Formula, Space group, System, Theory, Remark, Result, experimental value
AgCu2Al2 (100), P4/mbm, film thickness 3.6 Å, DFT-LDA, doubtful: it includes the strain energy of another functional's geometry, surface energy γ 1.5 J m-2, -
Sc3AuAl2, -, "(110) film, about 10 Å thick, with Zn for the outermost Al", HSE, -, calculated bandgap 0.0 eV, -
Hf6VAs2, P31m, "Ta_Hf defect (12-fold site), on 1 of 18 sublattice sites", r²SCAN, -, unit cell dimension a 7.364 angstrom; c lattice constant 3.668 angstrom; ⟨d⟩ from the doped site to its 12 NNs 2.984 angstrom; relative change in volume per atom -0.650 %, -
K2CdGeSe4, I-42m, -, HSE, -, calculated bandgap 2.8 eV, -
NbMoAl6, C2/m, "(010) surface, 7.7 Å film", GGA-PBEsol, -, surface energy γ 2.0 J m-2, -
Ti9Ta2Pd16, Fmm2, dopants on mutually distant sites, EAM (force field), -, energy change ΔE on forming the pair from isolated defects 0.040 eV, -
Hf2TaSi2 (100), P4/mbm, film thickness 13.6 Å, GGA-PBEsol, -, mean density of states in a window of roughly ±0.2 eV centred on EF 0.701 states/eV per atom, -
Ti5Si (10-10), R32, film thickness 8.6 Å, DFT-LDA, -, mean density of states in a window of roughly ±0.2 eV centred on EF 1.285 states/eV per atom, -
CsRbNa2Cu2P2, Pm, -, HSE, -, V/N 28 Å³ per atom, -
WAg (100), Cmme, film thickness 9.4 Å, GGA-PBEsol, -, mean density of states in a window of roughly ±0.2 eV centred on EF 0.616 states/eV per atom, -
Sc2Zn2Al, P4/mbm, -, PET-OMAD-S (machine-learned potential), -, V/N 18 Å³ per atom, -
Ba2Ca3Ag2, C2/m, -, PET-MAD-S 1.6 (machine-learned potential), doubtful: it relaxed to a cell whose proportions differ from the given one's by over 8%, Hill-averaged shear modulus GH 8.95 GPa; Hill-averaged Young's modulus 23.62 GPa; VRH Poisson's ratio 0.320; isotropic aggregate VP 2.971 km/s; polycrystalline transverse sound velocity 1.528 km/s; θD from the mean sound velocity 151.8 K, -
Ca2Rh2In7Sn, Cm, dopants on mutually distant sites, PET-OMAD-S (machine-learned potential), "doubtful: the cell, or its vacuum, may be too small for this result", energy change ΔE on forming the pair from isolated defects -0.052 eV, -
SrHfCu4Al2, P-6m2, "V_Sr× defect, 32-atom simulation cell", HISS, -, mean density of states in a window of roughly ±0.4 eV centred on EF 0.329 states/eV per atom, -
MgZn2P2, -, "(11-20) film, about 8 Å thick (on the ordered crystal's own axes)", GGA-PBEsol, -, calculated smallest direct gap 0.902 eV, -
Ba3Ni2O6 (101), I4/mmm, film thickness 11.4 Å, r²SCAN, -, workfunction 4.3 eV, -
SrAgSBr, P4/nmm, -, HSE, -, V/N 26 Å³ per atom, -
Zr2Cu2Zn, P4/mbm, -, HSE, -, mean density of states in a window of roughly ±0.4 eV centred on EF 0.647 states/eV per atom, -
MnPd3Ga2, P4/mmm, -, OFR2, -, mean density of states in a window of roughly ±0.4 eV centred on EF 0.443 states/eV per atom; spin polarization near the Fermi level -13.83 %; highest spin magnetic moment among all atomic sites 4.026 Bohr magnetons, -
RuCoCu2 (110), P4/mmm, film thickness 7.1 Å, GGA-PBEsol, -, mean density of states in a window of roughly ±0.2 eV centred on EF 1.285 states/eV per atom; spin polarization near the Fermi level -27.45 %; highest spin magnetic moment among all atomic sites 1.853 Bohr magnetons, -
InGa7P8, R3m, "Sb substituting for P (site 8 of 8), 1 in 24", DFT-LDA, -, calculated max. energy gap near EF 0.859 eV; calculated HOMO-LUMO gap 0.859 eV, -
Sr4SbAsBr2, I-4m2, -, r²SCAN, -, bulk modulus B 28 GPa, -
Ca4AsS2Cl, I4/mmm, "Si_As defect, on 1 of 4 sublattice sites", r²SCAN, -, unit cell dimension a 5.788 angstrom; c lattice constant 11.67 angstrom; ⟨d⟩ from the doped site to its 6 NNs 2.887 angstrom; relative change in volume per atom 0.317 %, -
Ag4AuSnSb2, P-4m2, -, r²SCAN, -, unit cell dimension a 4.303 angstrom; c lattice constant 8.944 angstrom; mass per unit volume 9.933 g/cm^3; mean nearest-neighbor separation 2.988 angstrom; Sb–neighbour distance averaged over the 12 closest atoms 3.090 angstrom, -
Rh2Pd, P-3m1, "neutral Pd vacancy, 27-atom cell, Pd-rich", MACE-MPA-0 (machine-learned potential), -, E_f 1.4 eV, -
Hf2TaSSe5, Cm, -, DFT-LDA, -, mean density of states in a window of roughly ±0.2 eV centred on EF 0.333 states/eV per atom, -
AuCu3Sn2Bi2, P3m1, "(11-20) surface, 10.7 Å film", GGA-PBEsol, -, workfunction 4.4 eV, -
InGaSSe (100), P2/m, film thickness 18.9 Å, GGA-PBEsol, -, workfunction 4.6 eV, -
Cu2O, Pn-3m, "Bi substituting for Cu, 1 in 16", HSE, -, calculated max. energy gap near EF 0.365 eV; calculated HOMO-LUMO gap 0.365 eV; total spin moment ms of the cell 1.992 Bohr magnetons; highest spin magnetic moment among all atomic sites 0.526 Bohr magnetons, undoped Cu2O (Pn-3m): band gap = 2.2 eV (direct)
Ti3Te, Pm-3n, -, GGA-PBEsol, -, mean density of states in a window of roughly ±0.4 eV centred on EF 1.346 states/eV per atom, -
ordered ZnS0.75Te0.25 (11-20), R3m, film thickness 3.9 Å, GGA-PBEsol, -, E_vac − E_CBM 3.1 eV, -
Ti2RuAl3, P63/mmc, "(10-10) surface, 13.2 Å film", r²SCAN, -, surface energy γ 1.7 J m-2, -